{"formula": "SrRh2", "sg": "Fd-3m", "xc": "r2SCAN meta-GGA", "total magnetic moment per atom [μB per atom]": 0.17}
{"formula": "Ce2Ni7", "sg": "P63/mmc", "xc": "r2SCAN meta-GGA", "total magnetic moment per atom [μB per atom]": 0.05, "expt.": "saturation moment per atom 0.0289 μB"}